Computed values

clean tantalum (110) surface, ordered monolayer of the phosphonic acid C12H27O3P (R-PO(OH)2 → RPO3H* + ½ H2, R = dodecyl), 5.21 molecules per nm², 2 per cell; rev-vdW-DF2 (remark: this kind of calculation missed its lab check); monolayer thickness (top atom of the uncoated surface to top atom of the molecules, excluding H): 17.2 angstrom
the Al vacancy on Al-terminated D513 Ni2Al3(0001), ideal cut, lowest-energy termination; r2SCAN + transition-state theory with r2SCAN vibrations (remark: this method missed its lab check on pure metals' adatoms; this ideal face wouldn't be stable in equilibrium); log10 of the defect diffusion coefficient in cm²/s at 300 °C: -10.8; log10 of the surface mass-transport diffusivity δD (cm³/s) at 100 °C, stoichiometric crystal: -45.6; log10 of the surface mass-transport diffusivity δD (cm³/s) at 300 °C, stoichiometric crystal: -32.1; log10 of the surface mass-transport diffusivity δD (cm³/s) at 400 °C, stoichiometric crystal: -28.4
amorphous In-Ga mixed oxide with a molar In-to-Ga ratio of 2:1, In atom (bonded to 6 O; 2.75 Å from the defect) at interstitial H (charge +1; as a hydroxyl; nearest metals In at 2.5 Å, In at 2.6 Å, Ga at 2.6 Å, In at 2.6 Å and In at 2.7 Å); r2SCAN meta-GGA (remark: not checked against measurements; a learned potential made the glass; without the cell's charged background, about 0.2 eV higher per unit of positive charge; with the core hole its sign may differ); initial-state In 1s binding energy relative to the average for indium in the defect-free film: -0.45 eV; initial-state chemical shift of the In 1s XPS binding energy from the same atom's defect-free value: 0.13 eV
bare NiAl(110), Cl atom (bonded to Zr, and to Al of the surface; one of 4 alike) of intact adsorbed ZrCl4, coverage 1.08 per nm²; r2SCAN on r2SCAN+rVV10 geometries; Cl Bader charge (ground state): -0.73 e; net Bader charge of the core-ionized chlorine atom, core-hole charge included: -0.07 e; extra electrons in the adsorbate's Bader volumes with the core hole relative to the ground state (overestimate of charge transfer): 0.54
monoclinic (P21/c) ZrO2 with Al on 6.25% of the cation sites and compensating vacancies on 1.56% of the O sites, clamped to the polar phase's (001) plane at -1% biaxial strain, in its own lowest orientation, one quasi-random Zr30Al2O63 cell; DFT-LDA (remark: not checked against measurements); computed bandgap (counting any defect levels): 3.57 eV
a-SiO2 (4.1 OH/nm²), SiH3(NSi2H6) adsorbed, 1.45 nm² cell; HSE06-D3(BJ)//r2SCAN+rVV10 (remark: not checked against measurements; one patch of a glass that a learned potential made; the slab has a lower form); non-dissociative adsorption energy (negative if bound): -0.92 eV
hydrogenation of the surface acac ligand to Hacac* by HCOOH*, leaving HCOO*, on Ir(211), Hacac: acetylacetone (enol), acac: acetylacetonate; r2SCAN+rVV10//rev-vdW-DF2 (remark: not checked against measurements); ΔE of reaction with adsorbates at infinite separation: -0.70 eV
Cu2O(100) with 5.6 bridging OH per nm² (a model of copper's native oxide), bis(ethylcyclopentadienyl)ruthenium adsorbed on a full inhibitor layer of ethanol (bound by EtOH + OH* → C2H5O* + H2O; 5.6 per nm²), 1.43 nm² cell; optB88-vdW//r2SCAN+rVV10 (remark: not checked against measurements); non-dissociative adsorption energy (negative if bound): -0.78 eV
gas-phase ion-pair formation e⁻ + Co(CO)(NO)(SMe2) → Co(CO)(NO)⁻ + Me2S⁺ + e⁻; r2SCAN-D4//ωB97X-D3(BJ) (remark: not checked against measurements); thermochemical threshold E_th(0 K): 8.34 eV
indium gallium zinc oxide (InGaZnO4) (P2/m), N(i) diffusion, with its cations ordered, path: the lowest for long-range travel along one line, charge -1; HSE06 hybrid DFT (remark: a rival form or path lies close; not checked against measurements); lowest eigenvalue of the saddle-point elastic dipole tensor relative to the orientation-averaged ground state (positive for lattice expansion): -4.7 eV; middle principal value of the elastic dipole difference between the transition state and the orientational average of the ground state, positive for expansion: -3.4 eV; max. principal value of the migration dipole tensor, transition state minus orientational average of the ground state (> 0 for expansion): 4.8 eV
a free-standing (110) film of 8 cation layers cut from polar orthorhombic (Pca21) Hf0.5Zr0.5O2, polar axis c, Hf and Zr in alternate planes, with 1 NH3 taken up on each face per 37 Å² cell; one-shot HSE06 on r2SCAN+rVV10 orbitals and geometries (remark: not checked against measurements; sensitive to the arrangement of H); ΔIP vs. bare film (bulk VBM reference, mean of both surfaces): 0.04 eV
transition state of the gas-phase oxidative addition CoCp(CO) + SiH2Cl2 → Co(SiH2Cl)CpCl(CO), triplet path; ωB97X-D3(BJ); magnitude of the imaginary wavenumber: 338 cm-1; Hirshfeld partial charge summed over the first reactant's atoms: 0.18 e; excess of spin-up over spin-down electrons on the first reactant's atoms: 2.00
amorphous HfO2 with 6.7 F per nm², MoF6 adsorbed, 1.19 nm² cell, gas at 10 Pa; transition-state theory on rev-vdW-DF2//r2SCAN+rVV10 (remark: not checked against measurements; includes a rearrangement of the surface; one patch of a glass that a learned potential made; the slab has a lower form); base-10 logarithm of the equilibrium fractional coverage of the intact adsorbate at 250 °C, without reactions: -4.7
metathesis reaction BCl3 + Zn(C2H5)2 → BCl2CH2CH3 + Zn(C2H5)Cl in the gas phase; ωB97X-D3(BJ); Δ_rS(298 K, 1 bar): 5.3 J/(mol K); zero-point vibrational energy contribution to the heat of reaction: 4.0 kJ/mol
gaseous AlMe2(CH2SiMe3), name: dimethyl(trimethylsilylmethyl)aluminium; PBE0-D3(BJ)//ωB97X-D3(BJ) (remark: not checked against measurements; the ion is at best metastable); adiabatic electron affinity (EA_a): 0.12 eV; vertical detachment energy (VDE) of the anion: 0.83 eV
one adsorbed platinum atom at a step with a triangular microfacet (B type) on the (111) surface of copper; transition-state theory on PBEsol with r2SCAN+rVV10's prefactor (remark: the same calculation in r2SCAN+rVV10 missed its lab check on barriers; the adatom is metastable, as it's lower once it enters or rearranges the surface; the prefactor is assumed, and may be tenfold off; only a scale, as the barrier is under 3 kT); Γ_ex per path for step descent at 25 °C: 5e+11 s⁻¹; Γ_ex per path for step descent at 100 °C: 6e+11 s⁻¹; Γ_ex per path for step descent at 250 °C: 7.4e+11 s⁻¹; Γ_ex per path for step descent at 400 °C: 8.3e+11 s⁻¹
gold (Au) (Fm-3m), unsupported nanowire of diameter 0.99 nm with its axis along [111], made, 31 atoms per repeat, 300 K, current along the wire, by projection on atomic spheres; r2SCAN meta-GGA; ballistic conductance projected onto the under-coordinated atoms, normalised to the total: 76.0 %
amorphous Ga-Zn mixed oxide with a molar Ga-to-Zn ratio of 5:1, Ga atom (bonded to 4 O at 1.84 to 1.87 Å) (the higher in coupling of 2 such), defect-free, quenched sample 2; LAK on r2SCAN geometries (remark: such values missed their lab check; a learned potential made the glass); ⁷¹Ga QCC (C_Q): 13.4 MHz
gas-phase dissociative electron attachment e⁻ + ZnCl(OEt) → Zn(OEt)⁻ + Cl; CCSD(T)//ωB97X-D3(BJ) (remark: not checked against measurements); thermochemical threshold E_th(0 K): 2.84 eV
clean α-Al2O3(0001) slab, surface Al atom (bonded to 5 O; 1.5 Å below the adsorbate-free surface's top heavy atom) beside reacted SiMe3F (split into C2H6FSi (on Al and O) and CH3 (on Al)), coverage 0.73 per nm²; r2SCAN+rVV10 (remark: other products may be lower); minimum Al–O bond length: 1.81 angstrom; longest Al–O bond length: 1.88 angstrom
MeNH2 adsorbed on bare Si(100), with buckled dimers (p(2×2)), coverage 0.85 per nm², intact; RPBE-D3//r2SCAN+rVV10 (remark: the same calculation in r2SCAN+rVV10 missed its lab check); adsorption energy (negative if bound): -1.56 eV
reaction O2* → 2 O* on Si-terminated Mo5Si3(110); optB88-vdW//rev-vdW-DF2 (remark: the same calculation in rev-vdW-DF2 missed its lab check; it probably has a faster way to split); forward barrier E_a,fwd, referenced to the adsorbed reactant: 0.03 eV; TS energy vs. gas-phase reactant: -2.84 eV
amorphous In-Ga oxide (In:Ga = 1:2), Ga atom (neighbours O at 1.78, 1.95 and 1.97 Å; nearest metal Ga at 2.92 Å; 4.09 Å from the defect) with the most spin in its sphere at an O vacancy (charge +1; the missing O was bonded to 1 In and 2 Ga; nearest metals Ga at 1.7 Å, In at 1.9 Å, Ga at 2.3 Å, In at 2.7 Å and Ga at 3.5 Å); r2SCAN meta-GGA (remark: not checked against measurements; a learned potential made the glass; this method's Ga and In couplings were 30 to 70% too small in two measured radicals; the isotropic part lacks core polarization; this form is never the stable one in HSE06); A_iso(⁶⁹Ga): 2673 MHz; gallium-69 principal hyperfine value of least magnitude: 2607 MHz; intermediate-magnitude principal value of the ⁶⁹Ga hyperfine tensor: 2611 MHz; ⁶⁹Ga hyperfine principal value (largest in magnitude): 2802 MHz
isolated system of one neutral aluminum atom and one neutral chlorine atom, lowest electronic state found, spin-unrestricted; scalar-relativistic r2SCAN; expectation value of S² at a separation of 0.9 Å: 0.00; expectation value of S² at a separation of 1 Å: 0.00; expectation value of S² at a separation of 1.1 Å: 0.00; expectation value of S² at a separation of 1.2 Å: 0.00; expectation value of S² at a separation of 1.3 Å: 0.00; expectation value of S² at a separation of 1.4 Å: 0.00
Pt (Fm-3m), A step (close-packed, with a square microfacet) on the (111) surface, unreconstructed, one layer high, from the vicinal (557) surface with terraces 13.6 Å wide; LDA on rescaled PBEsol geometries (remark: the same calculation in r2SCAN+rVV10 missed its lab check); step formation energy E_step per unit cell along the step: 390 meV; ledge energy per unit length: 141.5 meV/Å
isolated system of one neutral neon atom and one neutral yttrium atom, lowest electronic state found, classical scattering by the repulsive part of the potential, by centre-of-mass energy; scalar-relativistic LDA (remark: not checked against measurements); σ_m at 100 eV: 3.08 Å²; σ_m at 300 eV: 1.77 Å²; σ_m at 1000 eV: 0.887 Å²; σ_m at 3000 eV: 0.401 Å²
gaseous PHEt⁺, singlet, rearranged, cation of: ethylhydridophosphorus; ωB97X-D3(BJ); P partial atomic charge (Hirshfeld): 0.44 e
amorphous Ga-Zn mixed oxide with a molar Ga-to-Zn ratio of 1:2, O atom (bonded to 1 Ga and 3 Zn; to 1 Ga and 2 Zn without the defect; 3.13 Å from the defect) at an O vacancy (charge 0; the missing O was bonded to 2 Ga and 2 Zn; nearest metals Ga at 1.6 Å, Ga at 1.7 Å, Zn at 2.6 Å, Zn at 2.8 Å and Zn at 3.3 Å); r2SCAN meta-GGA (remark: not checked against measurements; a learned potential made the glass; includes a lasting rearrangement of the glass; with the core hole its sign may differ); initial-state O 1s binding energy relative to the average for oxygen in the defect-free film: 0.40 eV; initial-state chemical shift of the O 1s XPS binding energy from the same atom's defect-free value: 0.58 eV
H penetration into Al(111), 2.0 H atoms/nm², from its most stable site on the surface to that up to 2.15 Å deep, no tunneling; rev-vdW-DF2 + harmonic transition-state theory; rate constant at 200 °C expressed as log₁₀(k/s⁻¹): 7.7; rate constant at 300 °C expressed as log₁₀(k/s⁻¹): 8.7; rate constant at 400 °C expressed as log₁₀(k/s⁻¹): 9.4
TiO2 in the rutile structure with C occupying 1 of the Ti sites in 8 formula units, stress-free, space group Cm; DFT (PBEsol) (remark: not checked against measurements); computed bandgap: 2.20 eV
atomic F on the Al-terminated γ-TiAl(110) surface, indices of the four-atom cell, 1.5 F atoms/nm², most stable site; BEEF-vdW on rescaled rev-vdW-DF2 geometries (remark: the same calculation in rev-vdW-DF2 missed its lab check on pure metals); adsorption energy (F taken from gaseous HF minus ½ H2, negative if exothermic): -1.56 eV
gas-phase reaction Hhfac → CF3C(OH)CHCO + CF3, Hhfac: hexafluoroacetylacetone (enol), hfac: hexafluoroacetylacetonate; ωB97M-V//PBE0-D3(BJ) in PySCF (remark: not checked against measurements); ΔH_rxn at 298 K: 375.7 kJ/mol